We ran LDA on the (110) facet of orthorhombic tridymite (SiO2) (C222_1) (13.2 Å slab) (remark: doubtful: it includes the strain energy of another functional's geometry) and found that its surface energy is 1.95 J/m². Experimentally, SiO2 (phase not stated) has a mean surface energy of 0.307 J/m² (silica).
We ran PBEsol on a (110)-oriented NbW4 surface (I4/mmm) (9.0 Å slab) and found that its surface energy is 3.36 J/m².
We ran MACE-MPA-0 (machine-learned potential) on a (11-20)-oriented FePd surface (R-3m) (9.5 Å slab) and found that its surface energy is 1.69 J/m².
When the (100) surface of MgHg2Te3 (I-4m2) (9.2 Å film) is calculated with r2SCAN, the surface energy is 0.22 J/m².